Simulation summary

With r2SCAN, we obtain for Rh5Y (space group P6/mmm, #191) a percent change of axes for 1 percent of volume (a) of 0.37 and a percent change of axes for 1 percent of volume (c) of 0.26.
With r²SCAN+rVV10, we obtain for AlIn2As3 (space group I-4m2, #119) a percent change of axes for 1 percent of volume (a) of 0.33 and a percent change of axes for 1 percent of volume (c) of 0.34.
Calculations on SnCa2O4 (space group Pbam, #55) with r2SCAN yield a percent change of axes for 1 percent of volume (a) of 0.29, a percent change of axes for 1 percent of volume (b) of 0.43 and a percent change of axes for 1 percent of volume (c) of 0.28.
Calculations on YBO2Se (space group Cmc21) with r2SCAN yield a percent change of axes for 1 percent of volume (a) of 0.28, a percent change of axes for 1 percent of volume (b) of 0.56 and a percent change of axes for 1 percent of volume (c) of 0.15.
With r²SCAN+rVV10, we obtain for Ga2GeTe (space group I-42d, #122) a percent change of axes for 1 percent of volume (a) of 0.34 and a percent change of axes for 1 percent of volume (c) of 0.32.
With r2SCAN, we obtain for Al2NiY (space group Cmcm, #63) a percent change of axes for 1 percent of volume (a) of 0.23, a percent change of axes for 1 percent of volume (b) of 0.46 and a percent change of axes for 1 percent of volume (c) of 0.31.
With r2SCAN, we obtain for Ba3Sc2O6 (space group I4/mmm) a percent change of axes for 1 percent of volume (a) of 0.31 and a percent change of axes for 1 percent of volume (c) of 0.39.
With r2SCAN, we obtain for WO3 (space group P6_3cm, #185) a percent change of axes for 1 percent of volume (a) of 0.25 and a percent change of axes for 1 percent of volume (c) of 0.50.